Within HISS + transition-state theory with r2SCAN prefactors, O vacancy in a-InGaZnO4 (quench rate 3 K/ps) (168-atom supercell, sample 1) (remark: a learned potential made the glass; not checked against measurements; the highest saddle's energy is only estimated) is found to have an activation energy of the defect's diffusivity (charge +2, 100 to 400 °C) of 1.80 eV and a log10 of the diffusivity's Arrhenius prefactor in cm²/s (charge +2, 100 to 400 °C) of 0.2.